{"formula": "gas-phase dissociative electron attachment e⁻ + AlMe2(SMe) → AlMe(SMe)⁻ + CH3", "xc": "r2SCAN-D4//ωB97X-D3(BJ)", "remark": "not checked against measurements", "0 K thermochemical threshold energy [eV]": 1.99}
{"formula": "the gas-phase dissociative electron attachment e⁻ + CrOCl3 → CrOCl2 + Cl⁻", "xc": "r2SCAN-D4//ωB97X-D3(BJ)", "remark": "not checked against measurements", "0 K thermochemical threshold energy [eV]": -0.84}
{"formula": "the gas-phase ion-pair formation e⁻ + Ru(EtCp)Et → RuEt⁺ (rearranged) + EtCp⁻ + e⁻", "xc": "B2GP-PLYP-D3(BJ)//ωB97X-D3(BJ)", "remark": "not checked against measurements", "0 K thermochemical threshold energy [eV]": 9.59}
{"formula": "gas-phase dissociative electron attachment e⁻ + MoCpH → MoH + Cp⁻", "xc": "ωB97M-V//ωB97X-D3(BJ)", "remark": "not checked against measurements; a ground state's spin is unsure", "0 K thermochemical threshold energy [eV]": 1.35}
{"formula": "the gas-phase dissociative ionization e⁻ + Hf(NMe2)(OH)2 → Hf(OH)2⁺ + NMe2 + 2 e⁻", "xc": "B2GP-PLYP-D3(BJ)//ωB97X-D3(BJ)", "remark": "not checked against measurements", "0 K thermochemical threshold energy [eV]": 10.39}
{"formula": "the gas-phase dissociative ionization e⁻ + GaMe2(Me-amd) → GaMe(Me-amd)⁺ + CH3 + 2 e⁻", "case": "Me-amd: N,N'-dimethylacetamidinato", "xc": "ωB97M-V//ωB97X-D3(BJ)", "remark": "not checked against measurements", "0 K thermochemical threshold energy [eV]": 8.42}
{"formula": "reaction SbHCl₂(g) + e⁻ → SbHCl(g) + Cl⁻(g)", "xc": "B2GP-PLYP-D3(BJ)//ωB97X-D3(BJ)", "remark": "not checked against measurements", "0 K thermochemical threshold energy [eV]": -0.26}
{"formula": "the gas-phase dissociative ionization e⁻ + SnCl3Br → SnCl2Br + Cl⁺ + 2 e⁻", "xc": "r2SCAN-D4//ωB97X-D3(BJ)", "remark": "not checked against measurements", "0 K thermochemical threshold energy [eV]": 16.46}
{"formula": "gas-phase dissociative ionization e⁻ + BCl3(OMe2) → BCl2(OMe2)⁺ + Cl + 2 e⁻", "xc": "ωB97M-V//ωB97X-D3(BJ)", "remark": "not checked against measurements", "0 K thermochemical threshold energy [eV]": 10.12}
{"formula": "gas-phase ion-pair formation e⁻ + TiCp(OH) → Ti(OH)⁺ + Cp⁻ + e⁻", "xc": "r2SCAN-D4//ωB97X-D3(BJ)", "remark": "not checked against measurements; an electronic state is unsure", "0 K thermochemical threshold energy [eV]": 9.13}
{"formula": "gas-phase dissociative ionization e⁻ + TaCl2(NMe2) → TaCl(NMe2)⁺ + Cl + 2 e⁻", "xc": "ωB97M-V//ωB97X-D3(BJ)", "remark": "not checked against measurements; a ground state's spin is unsure; spin-contaminated", "0 K thermochemical threshold energy [eV]": 11.56}
{"formula": "CoCl₂⁻ + AsH₃ channel of dissociative attachment to CoCl₂(AsH₃) in the gas phase", "xc": "CCSD(T)//ωB97X-D3(BJ)", "remark": "not checked against measurements", "0 K thermochemical threshold energy [eV]": -1.96}
{"formula": "gas-phase ion-pair formation e⁻ + AlMeBr → AlBr⁺ + CH3⁻ + e⁻", "xc": "ωB97M-V//ωB97X-D3(BJ)", "remark": "not checked against measurements", "0 K thermochemical threshold energy [eV]": 10.39}
{"formula": "reaction BClBr₂(g) + e⁻ → BClBr(g) + Br⁻(g)", "xc": "r2SCAN-D4//ωB97X-D3(BJ)", "remark": "not checked against measurements", "0 K thermochemical threshold energy [eV]": 0.82}
{"formula": "electron-impact fragmentation of BF(NH₃) gas into the cation B(NH₃)⁺ and the atomic anion F⁻", "xc": "B2GP-PLYP-D3(BJ)//ωB97X-D3(BJ)", "remark": "not checked against measurements", "0 K thermochemical threshold energy [eV]": 9.80}
{"formula": "the gas-phase dissociative ionization e⁻ + Ge(OMe) → Ge + OCH3⁺ (rearranged) + 2 e⁻", "xc": "B2GP-PLYP-D3(BJ)//ωB97X-D3(BJ)", "remark": "not checked against measurements; an atom's spin-orbit lowering may be too small", "0 K thermochemical threshold energy [eV]": 10.91}
{"formula": "gas-phase dissociative ionization e⁻ + SeCl(NMe2) → SeCl⁺ + NMe2 + 2 e⁻", "xc": "CCSD(T)//ωB97X-D3(BJ)", "remark": "not checked against measurements", "0 K thermochemical threshold energy [eV]": 11.73}
{"formula": "H-atom loss on electron ionization of gaseous BH(NH₂) (products: B(NH₂)⁺ + H + 2 e⁻)", "xc": "B2GP-PLYP-D3(BJ)//ωB97X-D3(BJ)", "remark": "not checked against measurements", "0 K thermochemical threshold energy [eV]": 11.85}
{"formula": "gas-phase dissociative electron attachment e⁻ + ZrCl3(OiPr) → ZrCl2(OiPr) + Cl⁻", "xc": "PBE0-D3(BJ)//ωB97X-D3(BJ)", "remark": "not checked against measurements", "0 K thermochemical threshold energy [eV]": 1.46}
{"formula": "the gas-phase dissociative ionization e⁻ + SnCl2(OMe) → SnCl(OMe) + Cl⁺ + 2 e⁻", "xc": "CCSD(T)//ωB97X-D3(BJ)", "remark": "not checked against measurements", "0 K thermochemical threshold energy [eV]": 14.61}
{"formula": "the gas-phase ion-pair formation e⁻ + GaMe2(NMe2) → GaMe(NMe2)⁺ + CH3⁻ + e⁻", "xc": "PBE0-D3(BJ)//ωB97X-D3(BJ)", "remark": "not checked against measurements", "0 K thermochemical threshold energy [eV]": 9.35}
{"formula": "gas-phase dissociative ionization e⁻ + GaH2(OiPr) → GaH2 + OiPr⁺ (rearranged) + 2 e⁻", "xc": "ωB97M-V//ωB97X-D3(BJ)", "remark": "not checked against measurements", "0 K thermochemical threshold energy [eV]": 9.59}
{"formula": "the gas-phase dissociative electron attachment e⁻ + MnO2Cl → MnO2 + Cl⁻", "xc": "ωB97M-V//ωB97X-D3(BJ)", "remark": "not checked against measurements; unsure, as CCSD(T) disagrees; a ground state's spin is unsure", "0 K thermochemical threshold energy [eV]": -0.47}
{"formula": "electron-impact fragmentation of SiBrI gas into the cation SiI⁺ and the atomic anion Br⁻", "xc": "ωB97M-V//ωB97X-D3(BJ)", "remark": "not checked against measurements", "0 K thermochemical threshold energy [eV]": 7.47}
{"formula": "gas-phase ion-pair formation e⁻ + Zr(OEt)2 → Zr(OEt)⁺ + OEt⁻ + e⁻", "xc": "r2SCAN-D4//ωB97X-D3(BJ)", "remark": "not checked against measurements; a ground state's spin is unsure", "0 K thermochemical threshold energy [eV]": 9.02}
{"formula": "gas-phase dissociative electron attachment e⁻ + Hf(CH2Ph)Cl3 → Hf(CH2Ph)Cl2⁻ (rearranged) + Cl", "xc": "B2GP-PLYP-D3(BJ)//ωB97X-D3(BJ)", "remark": "not checked against measurements", "0 K thermochemical threshold energy [eV]": 3.42}
{"formula": "dissociative (e,2e) reaction of gas-phase NbO₂F leading to neutral NbOF and the O⁺ ion", "xc": "B2GP-PLYP-D3(BJ)//ωB97X-D3(BJ)", "remark": "not checked against measurements", "0 K thermochemical threshold energy [eV]": 20.60}
{"formula": "the gas-phase dissociative electron attachment e⁻ + SnH3Me → SnH3⁻ + CH3", "xc": "r2SCAN-D4//ωB97X-D3(BJ)", "remark": "not checked against measurements", "0 K thermochemical threshold energy [eV]": 0.81}
{"formula": "AlH₃⁻ + NH₃ channel of dissociative attachment to AlH₃(NH₃) in the gas phase", "xc": "CCSD(T)//ωB97X-D3(BJ)", "remark": "not checked against measurements", "0 K thermochemical threshold energy [eV]": 0.76}
{"formula": "gas-phase dissociative ionization e⁻ + SiF3(NHtBu) → SiF3 + NHtBu⁺ (rearranged) + 2 e⁻", "xc": "r2SCAN-D4//ωB97X-D3(BJ)", "remark": "not checked against measurements", "0 K thermochemical threshold energy [eV]": 9.59}
{"formula": "gas-phase dissociative ionization e⁻ + InMe3(NHMe2) → InMe3⁺ + HNMe2 + 2 e⁻", "xc": "B2GP-PLYP-D3(BJ)//ωB97X-D3(BJ)", "remark": "not checked against measurements", "0 K thermochemical threshold energy [eV]": 8.79}
{"formula": "gas-phase dissociative electron attachment e⁻ + BH2(OtBu) → BH(OtBu) + H⁻", "xc": "ωB97M-V//ωB97X-D3(BJ)", "remark": "not checked against measurements", "0 K thermochemical threshold energy [eV]": 3.67}